Computed values

formula & system & functional & remark & lowest-formation-energy charge state across the whole amorphous InGaZnO4 band gap [e] \\
\hline
O-vacancy defect near the interface of an amorphous Al2O3 film on amorphous InGaZnO4 & a-Al2O3 side, 5.1 Å from interface 2, site with 3 Al nearest neighbors & HISS & one site in one model; shallow levels aren't counted; includes a wider rearrangement of the stack; a lower structure may be missing & 2 \\
an O vacancy near the interface of amorphous SiO2 on amorphous InGaZnO4 (model 2) & 0.5 Å into the amorphous InGaZnO4 from interface 2, at a site bonded to 2 In + 1 Si & r²SCAN & one site in one model; shallow levels aren't counted; the defect moves or rebonds away from this site; a lower structure may be missing & 2 \\
an O vacancy near the interface of amorphous HfO2 on amorphous InGaZnO4 & 4.4 Å into the amorphous HfO2 from interface 2, at a site bonded to 3 Hf & r²SCAN & one site in one model; shallow levels aren't counted; a lower structure may be missing & 2 \\